Simulation summary

Formula  System  Theory  Remark  Result
Ti(N(CH3)2)4 adsorbed on Si-terminated C54-TiSi2(111)  -  rev-vdW-DF2  this method missed its lab check on binding energies  harmonic free energy of adsorption at 10 Pa (200 °C) 0.04 eV; harmonic free energy of adsorption at 10 Pa (300 °C) 0.41 eV; harmonic free energy of adsorption at 10 Pa (400 °C) 0.78 eV
Be + La system (two neutral atoms in free space)  lowest-energy state found, zero impact parameter, as a function of c.m. collision energy  scalar-relativistic LDA  not checked against measurements  distance of closest approach (at 1000 eV) 0.3824 Å; distance of closest approach (at 3000 eV) 0.2386 Å
zinc blende Ga0.75Sc0.25N with La on 16.7% of the cation sites  stress-free, one quasi-random Ga28Sc12La8N48 cell  r2SCAN+rVV10  -  volume per cation site 26.70 Å³
gaseous Mn(dmamp)2  dmamp: 1-dimethylamino-2-methyl-2-propoxo  r2SCAN-D4//PBE0-D3(BJ)  -  energy of the quartet relative to the sextet 33.9 kJ/mol
regular silicon-oxygen bond near the interface of amorphous ZrO₂ on amorphous SiO₂  1.4 Å into the amorphous SiO2 from interface 1, total charge 0, reaction: Si-O + H2 → Si-H + H-O  r2SCAN + transition-state theory with a kT/h prefactor  one path at one site in one model; the products have a lower arrangement; not checked against measurements  log10 of the zero-point-corrected reverse rate per second (at 125 °C) 1.9; log10 of the zero-point-corrected reverse rate per second (at 400 °C) 6.6
single Ir atom on free-standing graphene with a six-atom vacancy (one ring removed) whose 6 edge atoms are substituted by O  at the global minimum of the potential energy surface  r2SCAN+rVV10  a lower state that displaces an atom of the sheet isn't counted  distance from the sheet's mid-plane 0.03 Å; Bader charge of Ir 0.64 e; Hirshfeld moment of Ir 0.13 μB; net spin moment 1 μB; shortest Ir-C distance 1.88 Å; shortest Ir-O distance 1.93 Å
Ir-atom interstitial in amorphous SiCN:H film material with hydrogen concentration of 39 at.%  charge state 0, averaged over the lowest-energy site in each cell  HSE06 on r2SCAN geometries  not checked against measurements; the glass is a bond-switching model  solution energy (against a free Ir atom) -4.69 eV
gaseous HfCl2(OiPr)  name: dichloro(isopropoxo)hafnium  ωB97X-D3(BJ)  -  Hirshfeld charge on the Hf atom 0.59 e; Hirshfeld charge on each Cl atom -0.23 e; Hirshfeld charge on the isopropoxo ligand -0.13 e; Hirshfeld spin population on the Hf atom 0.94; Hirshfeld spin population on each Cl atom 0.02; Hirshfeld spin population on the isopropoxo ligand 0.01
ScI + I⁻ channel of DEA to gaseous ScI₂  -  r2SCAN-D4//ωB97X-D3(BJ)  not checked against measurements; a ground state's spin is unsure  thermochemical threshold energy at 0 K 0.52 eV
monocation [Y(C₄H₄O₆)(H₂O)₅]⁺ in water solution  dodecahedral, singlet, ligand bound by 1 alcohol OH and 2 carboxyl O, protonated at alcohol O and coordinated alcohol O; ligand, in any protonation state: L-tartrate  ωB97M-V/SMD//B3LYP-D4 with no outer waters  -  HOMO energy -9.944 eV; LUMO energy (may be a diffuse state) 0.417 eV; continuum solvation energy -572.8 kJ/mol; dipole moment (about the center of mass) 31.46 D
bare (110) face of tungsten  reaction HfCp(NMe2)3 → C11H22HfN3* + H* (by C-H scission; HfCp(NMe2)3 = (cyclopentadienyl)tris(dimethylamido)hafnium) at a full inhibitor layer of benzotriazole (bound by benzotriazole → C6H5N3*; 2.0 per nm²), slab cell with a surface area of 1.48 nm²  r2SCAN+rVV10  an unconfirmed saddle  Bader charge of the reacting W atom at the transition state 0.15 e; Bader charge of the reacting C atom at the transition state 0.51 e; Bader charge of the reacting H atom at the transition state -0.35 e
In_Ta defect 0.8 Å beneath the Si-terminated (101̄2) surface of TaSi₂  off-site relaxation of In  r2SCAN+rVV10 on rescaled rev-vdW-DF2 geometries  the same calculation in rev-vdW-DF2 missed its lab check on pure metals  substitution energy (In taken from gaseous InH3 minus 3/2 H2, Ta returned to solid Ta) -0.38 eV; segregation energy (from the like site 4.2 Å deep, negative if this site is favored) -3.02 eV
the gas-phase dissociation BEt2 → BEt + C2H5  -  CCSD(T)//ωB97X-D3(BJ)  not checked against measurements  bond dissociation energy at 0 K 2.96 eV
formation of the MoF₅⁺/NCO⁻ ion pair in electron collisions with free MoF₅(NCO) molecules  -  r2SCAN-D4//ωB97X-D3(BJ)  not checked against measurements  thermochemical threshold energy at 0 K 9.16 eV
bare NiSi(010) surface, indexed in Pnma with b as the shortest axis  reaction BuSH → C4H9S* + H* (by C-H scission; BuSH = butanethiol), slab cell with a surface area of 1.13 nm²  optB88-vdW//r2SCAN+rVV10  not checked against measurements; the slab has a lower form  reaction energy (from the separated reactants to the adsorbed products) -0.18 eV
O interstitial in a TiN(001)-electroded amorphous Al₂O₃ stack with 5.2 extra O atoms per nm² of area  1.7 Å from the outermost electrode layer at interface 1, areal density 8.6×10¹³ cm⁻²  LAK  one site in one model; the defect moves or rebonds away from this site; includes another atom's leaving its site; includes a wider rearrangement of the stack; not checked against measurements  formation energy at the electrode's Fermi level (against O2 molecules) -2.60 eV